DFT results

rev-vdW-DF2 run on IrF adsorbed on Al/Ir-terminated IrAl(110) precovered with 15.6 Al per nm², 1.02 nm² cell finished: adsorption-induced work function change = 0.74 eV, highest harmonic wavenumber of the adsorbate = 547 cm⁻¹
HSE06 run on monoclinic ZrO2 [P21/c], C on O's site, on the O site with 3 Zr neighbours at a mean 2.09 Å, net spin 1 μB at charge +3 and 2 μB at charge +2 (remark: it has rearranged away from the named sites; one charge is never the lowest (negative U); the spin is unsure; such values missed their lab check) finished: relaxation energy in charge state +3, from the equilibrium geometry of charge state +2 = 2.07 eV
HSE06 run on dangling bond of C3≡Si• type near the SiO2 interface with both polar faces of 4H-SiC (model 3), 0.6 Å into the 4H-SiC from interface 1, the Si face, (0001), of 4H-SiC against SiO2, total charge 0, reaction: Si• + H2O → Si-OH + H (remark: one path at one site in one model; the released atom ends up bonded, not free; not checked against measurements) finished: initial-state energy relative to the isolated neutral dangling bond and gas-phase H2O = -0.04 eV, ΔE_FS vs. DB⁰ + H2O(g) = -2.33 eV
r²SCAN run on amorphous multicomponent oxide with In, Ga and Zn cations in a mole ratio of 3:1:1, In atom (bonded to 4 O; to 5 O without the defect; 2.72 Å from the defect) at an O vacancy (charge +2; the missing O was bonded to 4 In; nearest metals In at 2.2 Å, In at 2.5 Å, In at 2.6 Å, In at 2.7 Å and In at 3.1 Å) (remark: not checked against measurements; a learned potential made the glass; without the cell's charged background, about 0.2 eV higher per unit of positive charge; with the core hole its sign may differ) finished: initial-state In 1s core-level shift (CLS) from the mean In binding energy in the defect-free film = 0.02 eV, In 1s binding energy shift without final-state effects, relative to the same atom in the absence of the defect = 0.03 eV
r2SCAN-D4//ωB97X-D3(BJ) run on gas-phase ligand-exchange reaction WBr5 + TiCl4 → WBr4Cl + TiBrCl3 (remark: not checked against measurements; strong spin-orbit coupling is left out) finished: enthalpy of TS 2 of 2 at 298 K relative to the separated reactants, doublet surface = -8.7 kJ mol⁻¹
LDA run on bilayer of PtSSe (S-Pt-Se from the bottom) on ZrS2 in AbC CaB stacking, stacking sequence read from the bottom up, capital letters denote anions, lattice-matched by strain (remark: not checked against measurements) finished: relative stacking energy (AbC AbC taken as zero) = 106.46 meV per unit cell, interlayer spacing d (between the facing atomic planes) = 3.402 Å, Δφ (electrostatic potential in vacuum, above minus below) = 860.0 mV
LDA on rescaled PBEsol geometries run on cubic platinum [Fm-3m], (501) surface plane, off-cut from (100), not reconstructed (remark: not checked against measurements) finished: surface energy γ = 2.48 J/m2; vs expt.: Pt (Fm-3m): mean surface energy 2.28 J/m² (at the melting point)
DD-r2SCAN run on cubic diamond (carbon), nearest-neighbor v_C–B_C pair, spin magnetic moments of 2 and 1 μB in charge states -1 and -2, respectively (remark: the pair isn't bound at some charges) finished: configuration-coordinate difference ΔQ between the q = -1 and q = -2 equilibrium geometries = 0.58 amu^½ Å, largest shift in atomic position between the relaxed -1 and -2 charge states = 0.11 Å
ωB97M-V/SMD//B3LYP-D4 run on Ge–N bond cleavage in GeF3-NHGe(OH)3 (a cluster model of an oxidized germanium nitride surface) by HCl in aqueous solution, with 3 extra water molecules treated explicitly, 1 mol L⁻¹ preassembled etchant, via an associative pathway (remark: this method missed its lab check; rough, as its top isn't a saddle) finished: gas-phase electronic contribution to the activation free energy at 25 °C = 2.0 kJ mol⁻¹, ΔΔG‡_solv (continuum model, 25 °C) = 55.6 kJ mol⁻¹, zero-point correction to the Gibbs free energy barrier at 25 °C = -6.8 kJ mol⁻¹, thermal enthalpy contribution to the Gibbs free energy of activation at 25 °C = -2.3 kJ mol⁻¹, entropic barrier −TΔS‡ at 25 °C = 3.5 kJ mol⁻¹
r2SCAN on r2SCAN+rVV10 geometries run on hydroxylated rutile SnO2(110) with 4.7 terminal and 4.7 bridging OH per nm², Zn atom (in C2H5Zn; bonded to C, and to 2 O of the surface) of the adsorbed product of the step O-H* + ZnEt2 → O-ZnEt* + C2H6, adsorption density 0.78 nm⁻² (remark: the product may have lower forms) finished: Zn Bader charge (ground state) = 1.02 e, atoms-in-molecules (AIM) charge on Zn with the core vacancy present and its charge counted = 1.59 e, adsorbate Bader electron gain in the core-hole state (overstates charge transfer) = 0.24
transition-state theory with Eckart tunneling on ωB97M-V//ωB97X-D3(BJ) run on gas-phase oxidative addition Ru(Me-amd)2(CO) + HCl → RuH(Me-amd)2Cl(CO), Me-amd: N,N'-dimethylacetamidinate (remark: this method missed its lab check on rates; part of the path wasn't followed, so the barrier may be higher; one step's saddle wasn't found in DFT; overstated, as the saddle lies below the reactants; may be far slower at low pressure) finished: log10 per-collision reaction probability (HPL, 100 °C) = -0.8, log10 per-collision reaction probability (HPL, 200 °C) = -1.3, log10 per-collision reaction probability (HPL, 300 °C) = -1.7, log10 per-collision reaction probability (HPL, 400 °C) = -1.9
rev-vdW-DF2 run on Al(CH3)3/Al-terminated Al3Ta(110) with an I precoverage of 5.7 nm⁻², lateral cell area: 1.4 nm² (remark: the layer rearranges into a higher form than its reference, and a lower one may exist; it may split as it lands) finished: shortest C–Al bond length between adsorbate and surface = 2.09 Å, longest aluminum-carbon bond length in the adsorbate = 2.25 Å